DFT-r2SCAN gives a randomly substituted solid solution of Ga<sub>0.367</sub>In<sub>0.633</sub>N [P6<sub>3</sub>mc, #186] a ⟨d<sub>NN</sub>(In–N)⟩ of 2.15 Å and a ⟨d<sub>NN</sub>(Ga–N)⟩ of 1.98 Å.